MACE-MPA-0 (machine-learned potential) run on Ni3Cu3Sn2 (P-6m2) finished: ΔH_f = -0.1 eV/atom